Calculated properties

Crystal; Space group; System; Theory; Remark; Result; expt.
triclinic Na5Li(C2O4)3; P-1, no. 2; -; r²SCAN+rVV10; -; "energy gain upon hole self-trapping 1.32 eV; hole polaron level above the VBM 3.28 eV"; -
FeHfTe; F-43m; -; r²SCAN+rVV10; -; "shear modulus G 89 GPa; Young modulus 226 GPa"; -
trigonal AgBiS2; P3_121, no. 152; -; r²SCAN+rVV10; -; net magnetization 0.00 μB per atom; -
monoclinic Ca2O(SO4); P2_1/c, no. 14; -; r²SCANh; -; average volume per atom 13.0 Å³ per atom; -
epsilon1-Cu3Ge; Pmmn, no. 59; -; DFT-HSE06; -; heat of formation -0.04 eV/atom; -
tetragonal Hf4ZrC5; I4/m, no. 87; -; DFT-r2SCAN; -; net magnetization 0.00 μB per atom; -
rhombohedral Zn2AuAlSe4; R-3m, no. 166; -; DFT-r2SCAN; -; net magnetization 0.00 μB per atom; -
orthorhombic Cs2Th2Se5; Cmc2_1, no. 36; -; r²SCAN+rVV10; -; "shear modulus G 12 GPa; Young modulus 31 GPa"; -
orthorhombic CsCu2TaTe2S2; Ama2, no. 40; -; DFT-HSE06; -; computed bandgap 2.20 eV; -
hexagonal Mo4Ga2C3; P-6m2, no. 187; -; DFT-r2SCAN; -; bulk modulus B_0 236 GPa; -
cubic Ni2GaSi3; Pn-3m, no. 224; -; DFT-r2SCAN; -; net magnetization 0.00 μB per atom; -
trigonal Ta2CS2; P321, no. 150; -; r²SCAN+rVV10; -; heat of formation -1.09 eV/atom; -
orthorhombic ErRh3Si2; Cccm, no. 66; -; DFT-r2SCAN; 4f levels left out; computed bandgap 0.00 eV; -
Ag23Hg(AsO4)7(SO4); C2; -; DFT-r2SCAN; -; "shear modulus G 9 GPa; Young modulus 27 GPa"; -
Cu2CdSiS4; Pc; -; an optimally tuned hybrid with spin-orbit coupling; -; computed bandgap 2.77 eV; Cu2CdSiS4 (wurtz-stannite, Pmn21): band gap = 2.45 eV (300 K, indirect)
KNa3GeNb2TeO12; R3; interstitial He; DFT-r2SCAN; -; "binding energy for single-He insertion -0.47 eV; volume occupied by a single inserted He atom 6.1 Å^3; ΔM_tot of the cell on adding one He atom 0.00 μ_B"; -